First-principles data

Crystal	Case	Method	Remark	Partial charge of the reacting Si atom at the transition state from Bader analysis [e]	Partial charge of the reacting Hf atom at the transition state from Bader analysis [e]
amorphous Si3N4 with 4.3 F and 4.3 NH per nm²	reaction HfCp(NMe2)3 → Hf(C5H5)(NMe2)2* + NMe2* (opening one of the surface's Si-N bonds; HfCp(NMe2)3 = (cyclopentadienyl)tris(dimethylamido)hafnium), 1.16 nm² cell	r2SCAN+rVV10	crowded by its periodic images; one patch of a glass that a learned potential made; the saddle covers only part of the step; the slab has a lower form	3.12	2.36